Crystal	Symmetry	Theory	Result
BaPd5Ag7	#44	DFT-r2SCAN	density of electronic states at εF 0.30 per eV per atom
Bi3AuSe2	#164	r2SCAN+rVV10	4p orbital population per Se atom (occupied states) 4.5; EF-referenced center of mass of the occupied Se 4p partial DOS -2.64 eV
ScTiV2O6	#146	DFT-HSE06	calculated smallest valence-to-conduction band separation at the same k-point 1.47 eV
CaY4Sb5	#71	r2SCAN+rVV10	absorption cross section per unit volume of a small sphere in water from 400 to 700 nm 14 μm²/μm³; absorption cross section per unit volume of a small sphere in water from 700 to 1350 nm 8.4 μm²/μm³
ScAgZnGa	F-43m	DFT-r2SCAN	3d orbital population per Sc atom (occupied states) 2.2; EF-referenced center of mass of the occupied Sc 3d partial DOS -2.21 eV; 4d orbital population per Ag atom (occupied states) 9.8; EF-referenced center of mass of the occupied Ag 4d partial DOS -5.52 eV; 3d orbital population per Zn atom (occupied states) 10; EF-referenced center of mass of the occupied Zn 3d partial DOS -7.90 eV
Ag6RhF8	R-3m	DFT-r2SCAN	absorption cross section per unit volume of a small sphere in water from 400 to 700 nm 9.1 μm²/μm³; absorption cross section per unit volume of a small sphere in water from 700 to 1350 nm 5.1 μm²/μm³
MgAl2B28	#8	DFT-r2SCAN	average Bader volume per Mg atom 5.5 Å³; average Bader volume per Al atom 4.7 Å³; average Bader volume per B atom 8.1 Å³
double perovskite Ca2InOsO6	-	r2SCAN shifted to the HSE06 gap	n(589 nm) at 61° from c 2.25; n(589 nm) at 31° from c 2.26; index of refraction at 589 nm along a principal axis tilted 18° from b 2.34